Calculated properties

With PET-OMat-S (machine-learned potential), we obtain for Sn2SiGe3 (space group Imm2) (+0.5% biaxial strain in the (001) plane) an energy relative to the unstrained cell of 0.351 meV/atom and a mean in-plane stress, positive in tension of 0.411 GPa.